DFT results

Compound & Space group & Theory & Result \\
\hline
MgMoO4·H2O & P-1 & DFT (r2SCAN) & average vibrational frequency of the magnesium atoms 310 1/cm; average vibrational frequency of the molybdenum atoms 299 1/cm; average vibrational frequency of the oxygen atoms 434 1/cm; average vibrational frequency of the hydrogen atoms 1660 1/cm \\
Zn$_{2}$GeF$_{8}$ & C2/m & DFT (r2SCAN) & average vibrational frequency of the zinc atoms 178 1/cm; average vibrational frequency of the germanium atoms 314 1/cm; average vibrational frequency of the fluorine atoms 326 1/cm \\
BaCo$_{2}$Sn$_{2}$O$_{7}$ & C2/m & r2SCAN+U & average vibrational frequency of the barium atoms 102 1/cm; average vibrational frequency of the cobalt atoms 206 1/cm; average vibrational frequency of the tin atoms 214 1/cm; average vibrational frequency of the oxygen atoms 398 1/cm \\
Sr$_{2}$CaSnSe$_{4}$ & P2/m & r2SCAN+rVV10 & average vibrational frequency of the strontium atoms 118 1/cm; average vibrational frequency of the calcium atoms 164 1/cm; average vibrational frequency of the tin atoms 78 1/cm; average vibrational frequency of the selenium atoms 118 1/cm \\
Sn$_{4}$SeS$_{3}$ & Pm & r2SCAN+rVV10 & average vibrational frequency of the tin atoms 93 1/cm; average vibrational frequency of the selenium atoms 127 1/cm; average vibrational frequency of the sulfur atoms 203 1/cm \\
BiCuSe$_{2}$ & Pnma & r2SCAN+rVV10 & average vibrational frequency of the bismuth atoms 74 1/cm; average vibrational frequency of the copper atoms 118 1/cm; average vibrational frequency of the selenium atoms 142 1/cm \\
SnGeTe$_{2}$ & Pm & r2SCAN+rVV10 & average phonon frequency 92 1/cm; θ$_{D}$ (from mean phonon frequency) 177 K; largest gap in the phonon spectrum 0 1/cm; vibrational energy at 0 K 17.1 meV atom⁻¹; constant-volume specific heat capacity at 298 K 0.219 J/(g K) \\
Zr$_{9}$Mo$_{4}$Co & P6$_{3}$/mmc & DFT (r2SCAN) & average vibrational frequency of the zirconium atoms 144 1/cm; average vibrational frequency of the molybdenum atoms 165 1/cm; average vibrational frequency of the cobalt atoms 159 1/cm \\
KPrO$_{2}$ & R$\bar{3}$m & DFT (r2SCAN) & average vibrational frequency of the potassium atoms 133 1/cm; average vibrational frequency of the praseodymium atoms 139 1/cm; average vibrational frequency of the oxygen atoms 327 1/cm \\
Mg$_{2}$Co$_{3}$O$_{8}$ & P$\bar{1}$ & r2SCAN+U & average vibrational frequency of the magnesium atoms 290 1/cm; average vibrational frequency of the cobalt atoms 364 1/cm; average vibrational frequency of the oxygen atoms 498 1/cm \\
ZnMnCr$_{4}$S$_{8}$ & F$\bar{4}$3m & DFT (r2SCAN) & average vibrational frequency of the zinc atoms 146 1/cm; average vibrational frequency of the manganese atoms 180 1/cm; average vibrational frequency of the chromium atoms 238 1/cm; average vibrational frequency of the sulfur atoms 274 1/cm \\
Lu$_{3}$Ga$_{5}$O$_{12}$ garnet & - & DFT (r2SCAN) & average vibrational frequency of the lutetium atoms 127 1/cm; average vibrational frequency of the gallium atoms 253 1/cm; average vibrational frequency of the oxygen atoms 465 1/cm \\
Cu$_{2}$FeAlO$_{4}$ & P$\bar{3}$m1 & r2SCAN+U & average vibrational frequency of the copper atoms 165 1/cm; average vibrational frequency of the iron atoms 255 1/cm; average vibrational frequency of the aluminum atoms 397 1/cm; average vibrational frequency of the oxygen atoms 493 1/cm \\
Fe6GeSi & P4/mmm & DFT (r2SCAN) & average vibrational frequency of the iron atoms 211 1/cm; average vibrational frequency of the germanium atoms 183 1/cm; average vibrational frequency of the silicon atoms 287 1/cm \\
TaIr$_{7}$ & Fm$\bar{3}$m & DFT (r2SCAN) & average vibrational frequency of the tantalum atoms 142 1/cm; average vibrational frequency of the iridium atoms 142 1/cm \\
EuRu2As2 & I4/mmm & DFT (r2SCAN) & average vibrational frequency of the europium atoms 80 1/cm; average vibrational frequency of the ruthenium atoms 177 1/cm; average vibrational frequency of the arsenic atoms 197 1/cm \\
SrCuBi & P63/mmc & r2SCAN+rVV10 & average phonon frequency 101 1/cm; θ$_{D}$ (from mean phonon frequency) 195 K; largest gap in the phonon spectrum 0 1/cm; vibrational energy at 0 K 18.9 meV atom⁻¹; constant-volume specific heat capacity at 298 K 0.203 J/(g K) \\
CuTiF$_{6}$ & P$\bar{1}$ & DFT (r2SCAN) & average vibrational frequency of the copper atoms 209 1/cm; average vibrational frequency of the titanium atoms 357 1/cm; average vibrational frequency of the fluorine atoms 295 1/cm \\
Li2MgGeO4 & Pmn21 & DFT (r2SCAN) & average vibrational frequency of the lithium atoms 439 1/cm; average vibrational frequency of the magnesium atoms 350 1/cm; average vibrational frequency of the germanium atoms 298 1/cm; average vibrational frequency of the oxygen atoms 469 1/cm \\
Sr4HfO6 & R-3c & DFT (r2SCAN) & average vibrational frequency of the strontium atoms 140 1/cm; average vibrational frequency of the hafnium atoms 161 1/cm; average vibrational frequency of the oxygen atoms 356 1/cm \\
Dy(OH)$_{2}$Cl & P2$_{1}$/m & r2SCAN+rVV10 & average vibrational frequency of the dysprosium atoms 131 1/cm; average vibrational frequency of the oxygen atoms 437 1/cm; average vibrational frequency of the hydrogen atoms 1640 1/cm; average vibrational frequency of the chlorine atoms 168 1/cm \\
InAsSe & Pnma & r2SCAN+rVV10 & average vibrational frequency of the indium atoms 119 1/cm; average vibrational frequency of the arsenic atoms 152 1/cm; average vibrational frequency of the selenium atoms 140 1/cm \\
HgCdSe$_{2}$ & R3m & r2SCAN+rVV10 & average phonon frequency 112 1/cm; θ$_{D}$ (from mean phonon frequency) 215 K; largest gap in the phonon spectrum 12 1/cm; vibrational energy at 0 K 20.9 meV atom⁻¹; constant-volume specific heat capacity at 298 K 0.205 J/(g K) \\
HfVO$_{4}$ & C2/m & r2SCAN+U & average vibrational frequency of the hafnium atoms 165 1/cm; average vibrational frequency of the vanadium atoms 331 1/cm; average vibrational frequency of the oxygen atoms 445 1/cm \\
Ag$_{2}$FeSnSe$_{4}$ & Pmn2$_{1}$ & r2SCAN+rVV10 & average vibrational frequency of the silver atoms 75 1/cm; average vibrational frequency of the iron atoms 176 1/cm; average vibrational frequency of the tin atoms 134 1/cm; average vibrational frequency of the selenium atoms 143 1/cm \\
Pb$_{2}$PdBr$_{6}$ & P2$_{1}$/c & r2SCAN+rVV10 & average vibrational frequency of the lead atoms 54 1/cm; average vibrational frequency of the palladium atoms 147 1/cm; average vibrational frequency of the bromine atoms 104 1/cm \\
SrFe2(SeO3)4 & P2/m & r2SCAN+U & average vibrational frequency of the strontium atoms 114 1/cm; average vibrational frequency of the iron atoms 242 1/cm; average vibrational frequency of the selenium atoms 258 1/cm; average vibrational frequency of the oxygen atoms 424 1/cm \\
Sr$_{5}$Cr$_{3}$O$_{12}$F & P2$_{1}$ & r2SCAN+U & average vibrational frequency of the strontium atoms 131 1/cm; average vibrational frequency of the chromium atoms 393 1/cm; average vibrational frequency of the oxygen atoms 403 1/cm; average vibrational frequency of the fluorine atoms 217 1/cm \\
half-Heusler MgPtSb & - & DFT (r2SCAN) & average vibrational frequency of the magnesium atoms 234 1/cm; average vibrational frequency of the platinum atoms 91 1/cm; average vibrational frequency of the antimony atoms 131 1/cm \\
Mg$_{2}$CoF$_{6}$ & R3 & r2SCAN+U & average vibrational frequency of the magnesium atoms 347 1/cm; average vibrational frequency of the cobalt atoms 218 1/cm; average vibrational frequency of the fluorine atoms 305 1/cm \\
V$_{3}$AsTe$_{3}$ & P6$_{3}$/m & DFT (r2SCAN) & average phonon frequency 166 1/cm; θ$_{D}$ (from mean phonon frequency) 319 K; largest gap in the phonon spectrum 10 1/cm; vibrational energy at 0 K 30.9 meV atom⁻¹; constant-volume specific heat capacity at 298 K 0.269 J/(g K) \\
Fe(TeO$_{3}$)F & P2$_{1}$/c & r2SCAN+U & average vibrational frequency of the iron atoms 258 1/cm; average vibrational frequency of the tellurium atoms 182 1/cm; average vibrational frequency of the oxygen atoms 427 1/cm; average vibrational frequency of the fluorine atoms 291 1/cm \\